Computed values

C8H12N2NiO4S2 (P21)
functional: r2SCAN+rVV10
mean Bader charge (N): -1.09 e
mean Bader charge (H): 0.13 e
mean Bader charge (Ni): 1.31 e
mean Bader charge (C): 0.56 e
mean Bader charge (O): -1.26 e
mean Bader charge (S): -0.06 e

ScTa₄C₄ (I4/m)
functional: r²SCAN
mean Bader charge (Sc): 1.57 e
mean Bader charge (Ta): 1.64 e
mean Bader charge (C): -2.03 e

ordered YSn₀.₅Ge₀.₅ (P2₁/m)
functional: r²SCAN
mean Bader charge (Y): 1.54 e
mean Bader charge (Sn): -1.42 e
mean Bader charge (Ge): -1.65 e

BaReN₃ (C2/c)
functional: r²SCAN
mean Bader charge (Ba): 1.58 e
mean Bader charge (Re): 2.28 e
mean Bader charge (N): -1.28 e

BaC2O2N2 (R-3c)
functional: r²SCAN
mean Bader charge (Ba): 1.68 e
mean Bader charge (C): 1.82 e
mean Bader charge (O): -1.33 e
mean Bader charge (N): -1.33 e

Na₂Mg(H₂P₂O₇)₂·4H₂O (P2₁/m)
functional: r2SCAN+rVV10
mean Bader charge (Na): 0.90 e
mean Bader charge (Mg): 1.78 e
mean Bader charge (H): 0.64 e
mean Bader charge (P): 3.87 e
mean Bader charge (O): -1.49 e

Ag₂BiCl₅ (C2/c)
functional: r2SCAN+rVV10
mean Bader charge (Ag): 0.63 e
mean Bader charge (Bi): 1.75 e
mean Bader charge (Cl): -0.60 e

Zr₅Ru₄Al (P4/mmm)
functional: r²SCAN
mean Bader charge (Zr): 1.42 e
mean Bader charge (Ru): -1.56 e
mean Bader charge (Al): -0.84 e

Rb₂Na₂BaBi₂ (R3̄m)
functional: r2SCAN+rVV10
mean Bader charge (Rb): 0.67 e
mean Bader charge (Na): 0.76 e
mean Bader charge (Ba): 1.20 e
mean Bader charge (Bi): -2.04 e

TlI-type AgCl (Cmcm)
functional: r²SCAN
mean Bader charge (Ag): 0.60 e
mean Bader charge (Cl): -0.60 e

LiVTeO₆ (P3̄1c)
functional: r²SCAN
mean Bader charge (Li): 0.93 e
mean Bader charge (V): 2.37 e
mean Bader charge (Te): 3.43 e
mean Bader charge (O): -1.12 e

C₁₆H₂₈N₆O₁₆U₂ (P1̄)
functional: r2SCAN+rVV10
mean Bader charge (N): -0.58 e
mean Bader charge (H): 0.12 e
mean Bader charge (U): 3.04 e
mean Bader charge (C): 0.46 e
mean Bader charge (O): -0.83 e

La2MnCrO6 (P21/c)
functional: r2SCAN+U
mean Bader charge (La): 2.15 e
mean Bader charge (Mn): 1.83 e
mean Bader charge (Cr): 1.84 e
mean Bader charge (O): -1.33 e

NaCa2PuO6 (P21/c)
functional: r2SCAN+U
mean Bader charge (Na): 0.88 e
mean Bader charge (Ca): 1.61 e
mean Bader charge (Pu): 2.71 e
mean Bader charge (O): -1.14 e

La3Zn3Ge2 (Cmcm)
functional: r²SCAN
mean Bader charge (La): 1.43 e
mean Bader charge (Zn): -0.58 e
mean Bader charge (Ge): -1.28 e

CaMgP2O7 (P-1)
functional: r²SCAN
mean Bader charge (Ca): 1.68 e
mean Bader charge (Mg): 1.79 e
mean Bader charge (P): 3.88 e
mean Bader charge (O): -1.60 e

Zn₄O(AsO₄)₂ (P2₁/c)
functional: r²SCAN
mean Bader charge (Zn): 1.39 e
mean Bader charge (As): 2.84 e
mean Bader charge (O): -1.25 e

Ni₂Cu₃Zn₃ (P6̄2m)
functional: r²SCAN
mean Bader charge (Ni): -0.30 e
mean Bader charge (Cu): -0.01 e
mean Bader charge (Zn): 0.21 e

La3Ni7Ga4 (C2/m)
functional: r²SCAN
mean Bader charge (La): 1.38 e
mean Bader charge (Ni): -0.51 e
mean Bader charge (Ga): -0.15 e

C17H12N2O4 (P-1)
functional: r2SCAN+rVV10
mean Bader charge (C): 0.20 e
mean Bader charge (H): 0.08 e
mean Bader charge (O): -0.84 e
mean Bader charge (N): -0.46 e

Na2VAs2 (Ibam)
functional: r²SCAN
mean Bader charge (Na): 0.84 e
mean Bader charge (V): 1.09 e
mean Bader charge (As): -1.38 e

AgBi₂ScS₅ (Cmc2₁)
functional: r²SCAN
mean Bader charge (Ag): 0.41 e
mean Bader charge (Bi): 1.36 e
mean Bader charge (Sc): 1.86 e
mean Bader charge (S): -1.00 e

FeCuZn₄ (C2/m)
functional: r²SCAN
mean Bader charge (Fe): 0.08 e
mean Bader charge (Cu): -0.18 e
mean Bader charge (Zn): 0.03 e

LaPdAu₂ (Cmcm)
functional: r²SCAN
mean Bader charge (La): 1.69 e
mean Bader charge (Pd): -0.38 e
mean Bader charge (Au): -0.65 e